Computed values

optB88-vdW//rev-vdW-DF2 run on surface reaction CHCHCHC_ads → CCHCHC_ads + H_ads on TiN(100), N/Ti termination (remark: not checked against measurements) finished: reaction energy (each species adsorbed separately) = 1.11 eV
RPBE//r2SCAN+rVV10 run on Si0.5Ge0.5(100)-(2×1), with one H on each dimer atom, etch step H(g) → H (on its neighbour Si), with the surface's Si-Si parted (the first reaction of H• near the Ge-Si dimer bond of (*Ge)2(*SiH)GeH), 1.22 nm² slab cell (remark: not checked against measurements; one random arrangement of the alloy) finished: reaction energy (from the separated reactants to the product) = -0.92 eV
rev-vdW-DF2 run on dissociation of adsorbed SiH2Cl into SiH2* and Cl* on Si-terminated NiSi2(111) (remark: not checked against measurements) finished: reaction energy (each species adsorbed separately) = -0.10 eV
r2SCAN+rVV10 run on α-cristobalite SiO2(101) with 4.9 single silanols per nm², reaction O-SiMe3* + OH → O-SiMe2(OH)* + Me (ligand's substitution by a radical; following O-H* + SiMe3(NMe2) → O-SiMe3* + HNMe2; the grafted Si is bonded to one O of the surface), 1.63 nm² cell (remark: not checked against measurements; other bonds change too) finished: reaction energy (from the separated reactants to the separated products) = -1.82 eV, reaction energy (from the separated reactants to the adsorbed products, before desorption) = -2.06 eV, desorption energy of the gaseous product = 0.25 eV